PET-OMat-S (machine-learned potential) gives Na5LiSbAs (No. 160) an enthalpy of formation of -0.40 eV per atom.
DFT-r2SCAN gives Pt5S (No. 12) an enthalpy of formation of 0.06 eV per atom.
BEEF-vdW gives Y2Cu2Al (Cmmm) an enthalpy of formation of -0.36 eV per atom.
DFT-PBEsol gives TiGa12 (No. 204) an enthalpy of formation of -0.13 eV per atom.
PET-OMAD-S (machine-learned potential) predicts that TaAg3 (No. 225) has an enthalpy of formation of 0.38 eV per atom.
r2SCAN+D3(BJ) predicts that ordered Zr0.6Ti0.4Se2 (No. 12) has an enthalpy of formation of -1.46 eV per atom.
DFT-r2SCAN gives Cs4Pd2Te3Se (No. 36) (Cm atomic arrangement with 50% mixed pairs) an enthalpy of formation of -0.99 eV per atom.
DFT (LDA) predicts that HfCr4Al3 (No. 123) (remark: doubtful: it includes the strain energy of another functional's geometry) has an enthalpy of formation of 0.13 eV per atom.
Experiment gives RbBrCl2 (phase not stated) a formation enthalpy of -116.2 kcal/mol (298 K). DFT-r2SCAN gives RbBrCl2 (No. 166) an enthalpy of formation of -1.25 eV per atom.
r2SCAN-L gives W6Ni7 (R-3m) (remark: doubtful: it includes the strain energy of another functional's geometry) an enthalpy of formation of 0.00 eV per atom.
PBEsol+D3(BJ) predicts that RbInI4O12 (C2) (remark: doubtful: it includes the strain energy of another functional's geometry) has an enthalpy of formation of -0.68 eV per atom.
rev-vdW-DF2 gives GaBiS (No. 12) an enthalpy of formation of -0.40 eV per atom.
DFT (LDA) predicts that In4NP2As (Pm) (remark: doubtful: it includes the strain energy of another functional's geometry) has an enthalpy of formation of -0.11 eV per atom.
DFT-PBEsol gives Mn5Al6 (No. 71) an enthalpy of formation of -0.18 eV per atom.
BEEF-vdW gives Fe4CoPb2 (R-3m) (remark: doubtful: it includes the strain energy of another functional's geometry) an enthalpy of formation of 0.41 eV per atom.
MACE-MPA-0 (machine-learned potential) predicts that Ti3S2Te4 (No. 156) (remark: doubtful: it includes the strain energy of another functional's geometry) has an enthalpy of formation of -0.92 eV per atom.
SOGGA gives Mo3Se4 (No. 166) (remark: not the ground state; doubtful: it includes the strain energy of another functional's geometry) an enthalpy of formation of 0.25 eV per atom.
DFT-r2SCAN gives SrMnSn3 (No. 221) (remark: not the ground state) an enthalpy of formation of -0.12 eV per atom.
BEEF-vdW gives Ru3Cu2Co7 (P3m1) (remark: doubtful: it includes the strain energy of another functional's geometry) an enthalpy of formation of 0.17 eV per atom.
PET-OMat-S (machine-learned potential) predicts that Pb3Hg5S8 (No. 156) has an enthalpy of formation of -0.21 eV per atom.
AM05 gives Sr4SbPBr2 (No. 11) (remark: doubtful: it includes the strain energy of another functional's geometry) an enthalpy of formation of -1.63 eV per atom.
DFT-r2SCAN gives Y4Ir7Si6 (Im-3m) an enthalpy of formation of -1.10 eV per atom.
PET-MAD-S 1.6 (machine-learned potential) predicts that TlSeS (No. 14) has an enthalpy of formation of -0.12 eV per atom.
DFT-HSE06 predicts that Sn2Pb2SSe3 (No. 156) has an enthalpy of formation of -0.38 eV per atom.